| Compound | Symmetry | System | Functional | Remark | Result |
|---|---|---|---|---|---|
| clean (1-102) face of Al2O3 in the alpha phase | - | surface O atom (bonded to 3 Al, and to Hf of the adsorbate; 0.2 Å above the adsorbate-free surface's top heavy atom; one of 2 alike) beside intact adsorbed HfCl4, coverage = 0.82/nm2 | r2SCAN on r2SCAN+rVV10 geometries | - | Bader effective charge of oxygen in the ground state -1.54 e; Bader charge of O with the core hole (hole charge included) -0.91 e; CLS_max − CLS_min for O 1s over like atoms (initial state) 0.32 eV |
| amorphous SiO2 with 4.1 OH per nm² | - | surface O atom (bonded to Si, and to Si of the adsorbate; 0.3 Å below the adsorbate-free surface's top heavy atom; one of 2 alike) beside the adsorbed product of the step O-H* + O-SiI3* → (O)2SiI2* + HI (earlier: SiI4 binds at O-H and loses I as HI), coverage 0.69 per nm² | r2SCAN on r2SCAN+rVV10 geometries | one small patch, and a learned potential made the glass; the surface is metastable, as it has a lower form; the product may have lower forms | Bader effective charge of oxygen in the ground state -1.61 e; Bader charge of O with the core hole (hole charge included) -0.92 e; CLS_max − CLS_min for O 1s over like atoms (initial state) 0.25 eV |
| bare (0001)-oriented ruthenium surface | - | O atom (bonded to C and Si) of intact adsorbed Si(nPr)(OMe)3, coverage = 0.63/nm2 | r2SCAN on r2SCAN+rVV10 geometries | - | Bader effective charge of oxygen in the ground state -1.38 e; Bader charge of O with the core hole (hole charge included) -0.79 e; adsorbate Bader electron gain in the core-hole state (overstates charge transfer) 0.38 |
| bare (111)-oriented aluminum surface | - | O atom (in CH2O; bonded to C, and to 2 Al of the surface) of the adsorbed product of the step OMe* → H2C=O* + H* (earlier: OMe is adsorbed alone), coverage = 0.91/nm2 | r2SCAN on r2SCAN+rVV10 geometries | the product may have lower forms | Bader effective charge of oxygen in the ground state -1.48 e; Bader charge of O with the core hole (hole charge included) -0.92 e; adsorbate Bader electron gain in the core-hole state (overstates charge transfer) 0.39 |
| OH-terminated anatase TiO2(001) (4.7 terminal OH nm⁻²) | - | surface O atom (bonded to Ti, and to Si of the adsorbate; accepting an H bond from O; 0.1 Å above the adsorbate-free surface's top heavy atom) beside the adsorbed product of the step O-H* + SiH2(NEt2)2 → O-SiH2(NEt2)* + HNEt2, coverage = 0.78/nm2 | r2SCAN on r2SCAN+rVV10 geometries | the real surface's full reconstruction is left out; the product may have lower forms | Bader effective charge of oxygen in the ground state -1.38 e; Bader charge of O with the core hole (hole charge included) -0.85 e |
| monoclinic HfO2 | P21/c | Nb on Hf's site next to interstitial N, charge 0, on the O site with 3 Hf at 2.04 to 2.14 Å | DFT-r2SCAN | - | net Bader charge of one oxygen atom located 3.7 Å from the centre of the defect -1.28 e; net Bader charge of one oxygen atom located 4.8 Å from the centre of the defect -1.35 e; net Bader charge of one oxygen atom located 5.7 Å from the centre of the defect -1.28 e |
| baddeleyite (zirconium dioxide) | - | Rh substituting for Zr, charge -3, atom: O with 2 Zr at 2.02 to 2.14 Å and 1 Rh at 2.09 Å, 2.1 Å from the defect | DFT-r2SCAN | - | ground-state partial charge on oxygen from Bader analysis -1.23 e; shift in the QTAIM atomic charge of O from its value in the defect-free crystal 0.07 e |
| ordered Hf0.5Zr0.5O2 | Pc | Y substituting for Zr next to W substituting for Hf, +1 charge state, polar o-phase, Hf and Zr ordered on alternate (001) planes | DFT-r2SCAN | - | net Bader charge of one oxygen atom located 0.9 Å from the centre of the defect -1.20 e; O QTAIM charge (single atom, 2.1 Å from the defect centre, lower-valued of 2 site types there) -1.32 e; Bader charge on a single O atom at 2.1 Å from the defect centre, the higher of 2 distinct values there -1.14 e; net Bader charge of one oxygen atom located 2.6 Å from the centre of the defect -1.25 e; net Bader charge of one oxygen atom located 2.7 Å from the centre of the defect -1.25 e; net Bader charge of one oxygen atom located 2.8 Å from the centre of the defect -1.34 e |
| hexagonal niobium mononitride | P-6m2 | O trapped at a vacancy of Nb, O coordinated by 2 Nb and 4 N | DFT-r2SCAN | - | QTAIM atomic charge q(O) -1.03 e; Bader atomic volume of oxygen 9.6 Å³ |
| bare hexagonal La2O3(0001) | - | surface O atom (bonded to H and 3 La; donating an H bond to O; 0.4 Å above the adsorbate-free surface's top heavy atom) beside reacted HCOOH (split into CHO2 (on La) and H (on O)), coverage 0.83 per nm² | r2SCAN on r2SCAN+rVV10 geometries | other products may be lower; a little less sure, as it converged slowly | Bader charge of O with the core hole (hole charge included) -0.86 e |
| m-HfO2(010) between Mo(110) electrodes | - | added O atom (bonded to 2 Hf at 2.10 to 2.29 Å and 3 Mo at 2.19 to 2.27 Å; 1.5 Å outside the electrode's outer plane) at interstitial O (1.5 Å outside the electrode's outer plane) in a stack | DFT-r2SCAN | one small model of the interface | Bader atomic charge QB(O) in the electronic ground state -1.35 e |
| bare (110)-oriented tungsten surface | - | O atom (bonded to H and O, and to W of the surface) of intact adsorbed H2O2, coverage = 0.88/nm2 | r2SCAN on r2SCAN+rVV10 geometries | at best metastable, as a reacted form is lower | Bader effective charge of oxygen in the ground state -0.77 e; Bader charge of O with the core hole (hole charge included) -0.66 e; adsorbate Bader electron gain in the core-hole state (overstates charge transfer) 0.83 |
| hydroxylated β-Ga2O3(010), with 5.8 terminal OH and 5.8 bridging OH per nm² | - | surface O atom (bonded to H and Ga, and to Ga of the adsorbate; 0.3 Å below the adsorbate-free surface's top heavy atom) beside the adsorbed product of the step O-GaMe2* + N2O → O-GaMe(OMe)* + N2 (earlier: GaMe3 binds at O-H and loses Me as CH4), coverage 0.73 per nm² | r2SCAN on r2SCAN+rVV10 geometries | the product may have lower forms | Bader effective charge of oxygen in the ground state -1.34 e; Bader charge of O with the core hole (hole charge included) -0.82 e |
| hydroxyl-covered wurtzite-type ZnO(0001) bearing 5.6 bridge-bonded OH groups per square nanometer | - | surface O atom (bonded to 2 Zn, and to Ga of the adsorbate; 0.1 Å above the adsorbate-free surface's top heavy atom) beside the adsorbed product of the step O-H* + O-GaMe2* → (O)2GaMe* + CH4 (earlier: GaMe3 binds at O-H and loses Me as CH4), coverage = 0.92/nm2 | r2SCAN on r2SCAN+rVV10 geometries | the slab has an unscreened polarization field; the product may have lower forms | Bader effective charge of oxygen in the ground state -1.30 e; Bader charge of O with the core hole (hole charge included) -0.80 e |
| GaN(0001) with 75% OH and 25% H2O on the top-layer Ga sites | - | surface O atom (bonded to H and Ga; accepting an H bond from O, donating an H bond to O; 0.1 Å below the adsorbate-free surface's top heavy atom; one of 2 alike) beside the adsorbed product of the step O-H* + ZnEt2 → O-ZnEt* + C2H6, coverage = 0.95/nm2 | r2SCAN on r2SCAN+rVV10 geometries | the slab has an unscreened polarization field; the surface is metastable, as it has a lower form; the product may have lower forms | Bader effective charge of oxygen in the ground state -1.27 e; Bader charge of O with the core hole (hole charge included) -0.88 e; CLS_max − CLS_min for O 1s over like atoms (initial state) 0.15 eV |
| Ge(100)-(2×1), with one H on each dimer atom | - | O atom (in HO3Ru; bonded to Ru, and to Ge of the surface) of reacted RuO4 (split into GeHO3Ru (with GeH from the slab, on Ge) and O (on Ge)), coverage 0.78 per nm² | r2SCAN on r2SCAN+rVV10 geometries | other products may be lower | Bader effective charge of oxygen in the ground state -1.00 e |
| bare Cu2O(111) | - | O atom (bonded to H and C; donating an H bond to O) of intact adsorbed hexafluoroacetylacetone (enol), coverage 0.81 per nm² | r2SCAN on r2SCAN+rVV10 geometries | another termination may be more stable; the surface is metastable, as it has a lower form; includes a rearrangement of the slab; at best metastable, as a reacted form is lower | Bader effective charge of oxygen in the ground state -1.24 e; Bader charge of O with the core hole (hole charge included) -0.75 e; adsorbate Bader electron gain in the core-hole state (overstates charge transfer) 0.29 |
| amorphous InGaZnO4 bearing 6.9 OH groups per square nanometer | - | O atom (in C4H13N2OTi; bonded to H and Ti; donating an H bond to O) of the adsorbed product of the step O-Ti(NMe2)3* + H2O → O-Ti(NMe2)2(OH)* + HNMe2 (earlier: Ti(NMe2)4 binds at O-H and loses NMe2 as HNMe2), coverage = 0.86/nm2 | r2SCAN on r2SCAN+rVV10 geometries | one small patch, and a learned potential made the glass; the surface is metastable, as it has a lower form; the product may have lower forms | Bader effective charge of oxygen in the ground state -1.22 e; Bader charge of O with the core hole (hole charge included) -0.79 e; adsorbate Bader electron gain in the core-hole state (overstates charge transfer) 0.23 |
| orthorhombic Hf0.5Zr0.5O2 capacitor with W(001) electrodes and 6.0 excess oxygen atoms per nm² | - | O atom (bonded to 1 Zr at 2.12 Å, 2 W at 2.15 to 2.17 Å and 1 La at 2.53 Å; bonded to the added La; 1.5 Å outside the electrode's outer plane that the polarization points towards) at La on Zr's site (2.7 Å into the orthorhombic Hf0.5Zr0.5O2 from the electrode's outer plane that the polarization points towards) in a stack | DFT-r2SCAN | one small model of the interface; the stack has a lower, rebuilt form; includes a wider rearrangement of the stack | Bader atomic charge QB(O) in the electronic ground state -1.31 e |
| TiN(111)/Hf0.5Zr0.5O2/TiN(111) heterostructure with an orthorhombic Hf0.5Zr0.5O2 layer | - | O atom (bonded to 2 Hf at 1.98 to 2.13 Å and 1 Zr at 2.12 Å; 2.7 Å from the defect's centre; 3.6 Å into the orthorhombic Hf0.5Zr0.5O2 from the electrode's outer plane that the polarization points away from) at an O vacancy (1.4 Å outside the electrode's outer plane that the polarization points away from) in a stack | DFT-r2SCAN | one small model of the interface; the stack's own moments are left out | Bader atomic charge QB(O) in the electronic ground state -1.36 e |
| bare (100)-oriented copper surface | - | O atom (bonded to Mo, and to 2 Cu of the surface) of intact adsorbed MoO2Cl2, coverage = 0.99/nm2 | r2SCAN on r2SCAN+rVV10 geometries | at best metastable, as a reacted form is lower | Bader effective charge of oxygen in the ground state -0.97 e; Bader charge of O with the core hole (hole charge included) -0.70 e; adsorbate Bader electron gain in the core-hole state (overstates charge transfer) 0.84 |
| O-covered Ir(111) (0.25 ML, fcc sites, 2×2) | - | O atom (bonded to C; one of 2 alike) of intact adsorbed Co(CO)3(NO), coverage = 0.98/nm2 | r2SCAN on r2SCAN+rVV10 geometries | partly dissociated, with a bond stretched by over 18%; at best metastable, as a reacted form is lower | Bader effective charge of oxygen in the ground state -1.12 e; Bader charge of O with the core hole (hole charge included) -0.71 e; adsorbate Bader electron gain in the core-hole state (overstates charge transfer) 0.87; CLS_max − CLS_min for O 1s over like atoms (initial state) 0.18 eV |
| clean Si(111)-(2×2) adatom–rest-atom surface | - | O atom (in C2H4O2; bonded to C, and to Si of the surface) of reacted acetic acid (inserted into a surface Si-Si bond), coverage = 0.65/nm2 | r2SCAN on r2SCAN+rVV10 geometries | the real surface's full reconstruction is left out; other products may be lower | Bader effective charge of oxygen in the ground state -1.38 e; Bader charge of O with the core hole (hole charge included) -0.82 e; adsorbate Bader electron gain in the core-hole state (overstates charge transfer) 0.37 |
| cubic yttria | Ia-3 | O self-interstitial next to Al substituting for Y, charge 0, on the Y site with 6 O at 2.25 to 2.33 Å, atom: O with 1 O at 1.49 Å, 1 Al at 1.92 Å and 2 Y at 2.46 to 2.61 Å, part of the defect | DFT-r2SCAN | - | ground-state partial charge on oxygen from Bader analysis -0.82 e; shift in the QTAIM atomic charge of O from its value in the defect-free crystal 0.65 e |